Simulation summary

Q: What does rev-vdW-DF2 give for the dissociation of AlH(N(CH3)3)* into Al(N(CH3)3)* and H* on Al/Sc-terminated Al3Sc(111)?
A: The r(Al···H) of the scissile bond in the transition structure is 2.30 angstrom, the imaginary frequency of the transition state (magnitude, rigid slab) is 493 cm-1 and the ZPE difference between transition state and initial state is -0.06 eV.

Q: What does rev-vdW-DF2 give for AlH2F_ads → AlHF_ads + H_ads on aluminum-terminated Al3Ta(110)?
A: The r(Al···H) of the scissile bond in the transition structure is 2.60 angstrom, the imaginary frequency of the transition state (magnitude, rigid slab) is 393 cm-1, the Bader charge on the adsorbate in the transition state (net) is -1.05 e and the ZPE difference between transition state and initial state is -0.06 eV.

Task: estimate the rev-vdW-DF2 result for the reaction AlH2(N(CH3)3)* → AlH(N(CH3)3)* + H* on Al/Ni-terminated NiAl(110).
Answer: r(Al···H) of the scissile bond in the transition structure 2.59 angstrom, imaginary frequency of the transition state (magnitude, rigid slab) 343 cm-1, Bader charge on the adsorbate in the transition state (net) 0.61 e and ZPE difference between transition state and initial state -0.05 eV

Q: What does rev-vdW-DF2 give for the reaction AlH3(N(CH3)3)* → AlH2(N(CH3)3)* + H* on Ru(0001) (remark: it probably has a faster way to split)?
A: The r(Al···H) of the scissile bond in the transition structure is 2.52 angstrom, the imaginary frequency of the transition state (magnitude, rigid slab) is 435 cm-1, the Bader charge on the adsorbate in the transition state (net) is 0.90 e and the ZPE difference between transition state and initial state is -0.07 eV.

Q: What does rev-vdW-DF2 give for the reaction AlH(dmap)* → Al(dmap)* + H* on Cu(111) (dmap: 1-dimethylamino-2-propoxide)?
A: The r(Al···H) of the scissile bond in the transition structure is 2.11 angstrom, the imaginary frequency of the transition state (magnitude, rigid slab) is 411 cm-1, the Bader charge on the adsorbate in the transition state (net) is 0.68 e and the ZPE difference between transition state and initial state is -0.06 eV.

Task: estimate the rev-vdW-DF2 result for dissociation of adsorbed AlH2Cl into adsorbed AlHCl and an adsorbed H atom on Al-terminated γ-TiAl(110).
Answer: r(Al···H) of the scissile bond in the transition structure 2.26 angstrom, imaginary frequency of the transition state (magnitude, rigid slab) 51 cm-1, Bader charge on the adsorbate in the transition state (net) -1.52 e and ZPE difference between transition state and initial state -0.05 eV

Q: What does rev-vdW-DF2 give for the reaction AlH* → Al* + H* on Al-terminated θ-CuAl2(001)?
A: The r(Al···H) of the scissile bond in the transition structure is 2.84 angstrom, the imaginary frequency of the transition state (magnitude, rigid slab) is 295 cm-1, the Bader charge on the adsorbate in the transition state (net) is -0.58 e and the ZPE difference between transition state and initial state is -0.06 eV.

Task: estimate the rev-vdW-DF2 result for the reaction AlH2(Cp)* → AlH(Cp)* + H* on Al-terminated RuAl(100) (remark: the saddle has no imaginary mode on a rigid slab).
Answer: r(Al···H) of the scissile bond in the transition structure 3.39 angstrom, Bader charge on the adsorbate in the transition state (net) -0.60 e and ZPE difference between transition state and initial state -0.08 eV